{"formula": "CLaNi2Sb", "sg": "Cmcm, No. 63", "xc": "BEEF-vdW", "average volume per atom [A^3/atom]": 17.4}
{"formula": "HfRhSi", "sg": "Pnma", "xc": "TM", "average volume per atom [A^3/atom]": 15.4}
{"formula": "BiSc2Se", "sg": "R-3m, No. 166", "xc": "DFT-PBEsol", "average volume per atom [A^3/atom]": 22.7}
{"formula": "Al3CoNi2Zr3", "sg": "P-62m, No. 189", "xc": "DFT-HSE06", "average volume per atom [A^3/atom]": 15.6}
{"formula": "GaSi2GeC3N", "sg": "Pm", "xc": "DFT-PBEsol", "average volume per atom [A^3/atom]": 10.9}
{"formula": "Cu3Ni", "sg": "R-3m, No. 166", "xc": "DFT-r2SCAN", "average volume per atom [A^3/atom]": 11.1}
{"formula": "AsBiS6Sr", "sg": "P312, No. 149", "xc": "TM", "average volume per atom [A^3/atom]": 25.4}
{"formula": "delta-Al3Ni2", "sg": "P-3m1, No. 164", "xc": "DFT-r2SCAN", "average volume per atom [A^3/atom]": 13.5}
{"formula": "MgPt4Ni3Pd", "sg": "Fmm2", "xc": "EAM (force field)", "average volume per atom [A^3/atom]": 14.1}
{"formula": "AgCoLa2", "sg": "P2_1/m, No. 11", "xc": "PET-OMat-S (machine-learned potential)", "remark": "doubtful: it relaxed to a cell whose proportions differ from the given one's by over 8%", "average volume per atom [A^3/atom]": 25.8}
{"formula": "AgBSe2", "sg": "I-42d", "xc": "DFT-PBEsol", "average volume per atom [A^3/atom]": 18.6}
{"formula": "Au3BaGe", "sg": "P4/nmm, No. 129", "xc": "DFT-r2SCAN", "average volume per atom [A^3/atom]": 23.4}